Simulation summary

[LDA (VWN)] CaAuAg (Imm2): D(E) averaged from about 0.2 eV below to about 0.2 eV above EF = 0.346 states/eV per atom
[rVV10] MoPbO2 (C2/m): avg. NN distance at the Pb site (2 neighbors) = 2.537 Å
[MACE-MPA-0 (machine-learned potential)] In3BSb4 (I-42m): C44 = 25.49 GPa, VRH Poisson's ratio = 0.335, hardness (Vickers, empirical estimate) = 2.708 GPa, polycrystalline longitudinal sound velocity = 3.572 km s⁻¹, transverse elastic wave velocity in the polycrystal = 1.781 km s⁻¹, elastic Debye temperature θD = 189.6 K
[DFT (PBEsol)] FeGa2Al6 (P-62m) (remark: without LO-TO splitting): highest phonon wavenumber at q = 0 (without LO–TO splitting) = 324 cm⁻¹
[DFT (r2SCAN)] KZnP (P63/mmc): formation energy = -0.6 eV/atom
[MACE-MPA-0 (machine-learned potential)] MoGa (Cmcm): minimum optical phonon frequency ω_min at the Γ point (imaginary modes negative) = -64.09 cm⁻¹
[DFT (PBEsol)] TiSi2C3 (P63mc), uniaxial strain ε = +2% along [0001]: energy relative to the unstrained structure = 5.259 meV per atom, uniaxial stress (+ tensile, − compressive) = 7.599 GPa
[DFT (PBEsol)] MgYAg2 (P4/mmm): D(E) averaged from about 0.4 eV below to about 0.4 eV above EF = 0.620 states/eV per atom, highest zone-center phonon frequency of the computed cell = 220.5 cm⁻¹
[DFT (r2SCAN)] Ba2Zn2OSe2F2 (I4/mmm): hole effective mass (harmonic mean over directions) = 2.036 m_e
[vdW-DF2] La2RuAgC (P4/mmm): formation energy = -0.5 eV/atom
[PET-OMAD-S (machine-learned potential)] HfCuSiP (P4/nmm): formation energy = -0.7 eV/atom
[DFT (PBEsol)] GaAl2B2N5 (R3m) (remark: without LO-TO splitting): highest phonon wavenumber at q = 0 (without LO–TO splitting) = 1172 cm⁻¹